Simulation summary

O vacancy near the interface of SiO2 on the polar faces of 4H-SiC, SiO2/4H-SiC interface #2 (C-face, (000-1)), 1.7 Å on the amorphous SiO2 side, bonded to 2 Si | HSE06 (remark: one site in one model; a metastable level; this method missed its lab check; includes rebonding) | vertical level above valence band of 4H-SiC (charge +2 to +1) 2.30 eV | relaxation energy after the vertical transition (charge +2 to +1) 1.48 eV | vertical level above valence band of 4H-SiC (charge +1 to +2) 0.01 eV | relaxation energy after the vertical transition (charge +1 to +2) 0.81 eV | mass-weighted displacement ΔQ between the charge states (+2/+1) 3.3 amu^½ Å